According to rev-vdW-DF2, the dissociation of adsorbed PFO into adsorbed PO and F on Ru(0001) has a TS P···F distance (bond cleavage) of 2.26 Å, an imaginary frequency of the transition state (magnitude, rigid slab) of 183 1/cm, a net QTAIM charge on the adsorbate in the transition state of -0.58 e and a ΔE_ZPE‡ for the forward reaction of -0.04 eV.